r2SCAN+rVV10 gives a surface Si atom (bonded to O and 2 C, and to F of the adsorbate; 1.5 Å below the adsorbate-free surface's top heavy atom) beside reacted XeF2 (split into Xe (with no bond to the surface), F (on Si) and CH3F (with CH3 from the slab, with no bond to the surface)) on SiO2(101) (α-cristobalite, OSiMe3: 2.4 nm⁻², OH: 2.4 nm⁻²) (adsorbate coverage of 0.61 per nm²) (remark: one of several forms of this termination; other products may be lower) a bond length Si-O of 1.65 Å, a bond length Si-C of 1.85 Å and a bond length Si-F (to the adsorbate) of 1.60 Å.